Simulation summary

| formula | system | theory | remark | ¹⁷O quadrupolar coupling constant C_Q [MHz] |
|---|---|---|---|---|
| low-density a-InGaZnO4 model with ρ = 4.75 g·cm⁻³ | O atom (bonded to 2 In, 1 Ga and 1 Zn; 3.38 Å from the defect) at interstitial H (charge +1; as a hydroxyl; nearest metals In at 2.6 Å, In at 2.6 Å, In at 3.0 Å, Ga at 3.0 Å and Zn at 3.3 Å) | HSE06 on r2SCAN geometries | such values missed their lab check; a learned potential made the glass | 3.56 |